Calculated properties

Calculations on Ru_4 cluster on monolayer WSe2 (best structure from the search, no reaction with the substrate) with r²SCAN+rVV10 (remark: this method missed its lab check) yield an average adatom–adatom binding energy per atom of the cluster, isolated-adatom reference (positive = attractive) of 1.24 eV, a single-atom removal energy, referenced to an isolated adatom on the surface of 2.45 eV, an E/atom above the bulk metal of 3.27 eV and a binding energy per atom relative to free atoms (positive = bound) of 3.40 eV.